Calculated properties

## Pd3CuAg2O6 [P2/m]
r²SCAN results
volumetric mass density: 7.431 g/cm³
average distance from each atom to its closest neighbor: 1.996 Å
lattice parameter a: 4.380 Å
b-axis lattice constant: 5.324 Å
c lattice constant: 6.851 Å
interaxial angle β in the conventional cell: 103.8 deg

## Ca2AgPtIn4 [Amm2]
r²SCAN results
volumetric mass density: 7.514 g/cm³
average distance from each atom to its closest neighbor: 2.858 Å
lattice parameter a: 7.716 Å
b-axis lattice constant: 4.519 Å
c lattice constant: 10.68 Å
average bond length from Pt to its 9 closest atoms: 2.924 Å

## spinel zinc gallium oxide, +3% uniaxial strain along [110]
HSE results
volumetric mass density: 6.092 g/cm³
average distance from each atom to its closest neighbor: 1.974 Å
minimum distance from Ga to its nearest neighbors: 1.971 Å
longest center-to-vertex distance in the Ga coordination polyhedron: 2.014 Å
average transverse strain: -0.872 %
measured: unstrained ZnGa2O4 (spinel, Fd-3m): density 6.17 g/cm³ (single crystal)

## trigonal NbTiGeC [P-3m1, no. 164]
r²SCAN results
volumetric mass density: 6.755 g/cm³
average distance from each atom to its closest neighbor: 2.304 Å
lattice parameter a: 3.154 Å
c lattice constant: 12.86 Å
mean distance d_avg of the 12 nearest atoms from the Ge site: 2.946 Å

## stannite copper zinc silicon selenide
GGA-PBEsol results
volumetric mass density: 5.350 g/cm³
average distance from each atom to its closest neighbor: 2.351 Å
lattice parameter a: 5.504 Å
c lattice constant: 10.99 Å
mean distance d_avg of the 4 nearest atoms from the Si site: 2.319 Å
measured: Cu2ZnSiSe4 (orthorhombic, Pmn21): density 5.25 g/cm³ (calculated from lattice parameters)

## trigonal GeSn₂S₂Se₄ [P3m1, no. 156]
r²SCAN+rVV10 results
volumetric mass density: 5.275 g/cm³
average distance from each atom to its closest neighbor: 2.616 Å
lattice parameter a: 3.696 Å
mean distance d_avg of the 6 nearest atoms from the Ge site: 2.589 Å

## monoclinic IrClBr₃ [Cc, no. 9]
r²SCAN+D3(BJ) results
volumetric mass density: 5.893 g/cm³
average distance from each atom to its closest neighbor: 2.389 Å
lattice parameter a: 7.199 Å
b-axis lattice constant: 14.15 Å
c lattice constant: 6.293 Å
interaxial angle β in the conventional cell: 124.7 deg

## orthorhombic SnAgSb [Ima2, no. 46]
GGA-PBEsol results
volumetric mass density: 8.291 g/cm³
average distance from each atom to its closest neighbor: 2.952 Å
average bond length from Sn to its 15 closest atoms: 3.414 Å

## trigonal PbClI [P3m1, no. 156]
r²SCAN+rVV10 results
volumetric mass density: 5.660 g/cm³
average distance from each atom to its closest neighbor: 3.023 Å
lattice parameter a: 4.461 Å
c lattice constant: 6.293 Å
mean distance d_avg of the 6 nearest atoms from the Pb site: 3.073 Å

## rhombohedral In₂Ga₃As₃Bi₂ [R3m, no. 160]
r²SCAN results
volumetric mass density: 6.261 g/cm³
average distance from each atom to its closest neighbor: 2.581 Å
lattice parameter a: 4.305 Å
c lattice constant: 53.60 Å
mean distance d_avg of the 4 nearest atoms from the Bi site: 2.770 Å

## monoclinic Li₃AsSe₃S [Cm, no. 8]
HSE results
volumetric mass density: 3.292 g/cm³
average distance from each atom to its closest neighbor: 2.332 Å
lattice parameter a: 8.267 Å
b-axis lattice constant: 8.298 Å
c lattice constant: 6.734 Å
interaxial angle β in the conventional cell: 127.2 deg

## tetragonal GaAg₂BSe₄ [I-4, no. 82]
r²SCAN results
volumetric mass density: 5.785 g/cm³
average distance from each atom to its closest neighbor: 2.267 Å
lattice parameter a: 5.883 Å
c lattice constant: 10.15 Å
mean distance d_avg of the 4 nearest atoms from the Ga site: 2.430 Å

## orthorhombic Al₂GaP₂N [Imm2, no. 44]
r²SCAN results
volumetric mass density: 3.293 g/cm³
average distance from each atom to its closest neighbor: 2.168 Å
lattice parameter a: 3.613 Å
b-axis lattice constant: 3.667 Å
c lattice constant: 15.20 Å
mean distance d_avg of the 4 nearest atoms from the N site: 2.047 Å

## L12 Au₃Pt
r²SCAN results
volumetric mass density: 19.30 g/cm³
average distance from each atom to its closest neighbor: 2.881 Å
lattice parameter a: 4.074 Å
mean distance d_avg of the 12 nearest atoms from the Au site: 2.881 Å

## orthorhombic boron monosulfide [Fmm2, no. 42]
HSE06+D3 results
volumetric mass density: 2.602 g/cm³
average distance from each atom to its closest neighbor: 1.826 Å
lattice parameter a: 3.015 Å
b-axis lattice constant: 13.91 Å
c lattice constant: 5.218 Å
mean distance d_avg of the 3 nearest atoms from the S site: 1.930 Å

## monoclinic GaInMg₂Li₂O₆ [C2, no. 5]
HSE results
volumetric mass density: 4.999 g/cm³
average distance from each atom to its closest neighbor: 2.046 Å
lattice parameter a: 5.146 Å
b-axis lattice constant: 9.068 Å
c lattice constant: 5.132 Å
interaxial angle β in the conventional cell: 107.9 deg